[GGA-PBEsol] YHf₆N₉ (0001) (R3̄): valence band maximum below the vacuum level = 3.26 eV
[r²SCAN] HfO₂ (001) (C2/m): valence band maximum below the vacuum level = 6.76 eV
[r²SCAN] K4Li3Tl2Ga3F18 (R-3m), (11-20) surface: valence band maximum below the vacuum level = 7.34 eV
[r²SCAN] K₃WS₄ (011) (Pnma): valence band maximum below the vacuum level = 3.12 eV